Formula & Symmetry & System & Theory & Result \\
\hline
MgZnSe2 & #115 & (001) biaxial strain, ε = +2.25% & DFT (PBEsol) & E_strain 3.876 meV atom⁻¹; avg. in-plane stress (+ = tension) 1.214 GPa \\
Ca2CoO3 & #71 & - & hybrid DFT (HSE06) & computed band-gap energy 2.50 eV \\